Computed values

r²SCAN+rVV10 gives the reaction Cl* + Hf(MeCp)2Me(OMe) → Me* + Hf(MeCp)2Cl(OMe) (Hf(MeCp)2Me(OMe) = methoxo(methyl)bis(methylcyclopentadienyl)hafnium) on chlorinated monoclinic HfO2(-111), with 2.3 terminal Cl and 6.9 bridging Cl per nm² (1.31 nm² cell) (remark: includes the strain of a crowded layer) a d_TS(Hf–Cl) of the bond formed in the reaction of 3.09 Å, a d_TS(C–Hf) of the bond formed in the reaction of 2.36 Å, a d_TS(Hf–C) of the bond cleaved in the reaction of 2.71 Å, a d_TS(Cl–Hf) of the bond cleaved in the reaction of 2.62 Å, a lower bound on the imaginary frequency along the reaction coordinate at the transition state of 58 cm⁻¹ and a zero-point energy correction to the transition-state energy relative to the separated reactants of 0.11 eV.